DFT results

| formula | space group | experimental value | functional | result |
|---|---|---|---|---|
| BaMg2Ag | Cmcm | - | DFT-PBE | atomic volume 29.6 Å3/atom |
| RbCd3InO5 | P2/m | - | DFT-r2SCAN | shear modulus 48 GPa; elastic modulus (E) 127 GPa |
| CrV2I6 | C2/m | - | DFT-HSE06 | calculated band gap 2.04 eV |
| CsBeAuS2 | Cmme | - | HSEsol | total magnetic moment per atom 0.00 Bohr magnetons per atom |
| MnFeCo2P2 | P2_1/m | - | DFT-PBE | maximum on-site magnetic moment 2.63 μ_B; magnetisation μ_0M 0.89 T; magnitude of the spin polarization at the Fermi level 22 %; E(lowest non-FM order) − E(FM) 111 meV per magnetic atom |
| CeRuAl | P-62m | - | DFT-r2SCAN | atomic volume 19.1 Å3/atom |
| polydymite (Ni3S4) | - | - | DFT-PBEsol | total magnetic moment per atom 0.00 Bohr magnetons per atom |
| Ca2Sn5Ge | P4/mmm | - | DFT-r2SCAN | calculated band gap 0.00 eV |
| Rb2Fe3Te4 | Ibam | - | r²SCAN+rVV10 | atomic volume 30.2 Å3/atom |
| LiB3O5 | Cm | LiB3O5 (Pna21): band gap = 7.75 eV (298 K, direct), density = 2.47 g/cm³ (298 K) | r²SCANh | calculated minimum vertical gap between the valence and conduction bands 5.96 eV; density 2.22 g/cm³; energy relative to competing phases 104 meV/atom |
| CrCuGa | P6_3/mmc | - | DFT-r2SCAN | energy relative to competing phases 2 meV/atom; total density of states (TDOS) at E_F 0.47 per eV per atom |
| KNi3P2 | P63/mmc | - | DFT-r2SCAN | total magnetic moment per atom 0.00 Bohr magnetons per atom |